Crystal	Symmetry	Method	Result
CsNaOs2O8	P-3m1, No. 164	r2SCAN	sizes of spin moments (with spin-orbit coupling, Os) 0.30 μB
BaRu2Xe5F22	Fmmm, No. 69	r2SCAN	elastic constant (C11) 21.2 GPa; elastic constant (C12) 14.0 GPa; elastic constant (C13) 14.1 GPa; elastic constant (C22) 26.9 GPa; elastic constant (C23) 12.1 GPa; elastic constant (C33) 35.1 GPa
Cu2V3(P5TeO20)(PO4)	P1, No. 1	r2SCAN+U	nearest neighbours (P–O) 1.50 Å; nearest neighbours (V–O) 1.83 Å; nearest neighbours (Cu–O) 1.93 Å; nearest neighbours (O–Te) 1.98 Å
CsNaNpCl6	P-31c, No. 163	r2SCAN+rVV10	electron density of states mass 22 m_e; effective density of conduction states at 300 K 2.6e+21 per cm³; distance to the next conduction band of its spin 0.00 eV; distance to the conduction bottom of the other spin 0.47 eV; hole density of states mass 26 m_e; effective density of valence states at 300 K 3.2e+21 per cm³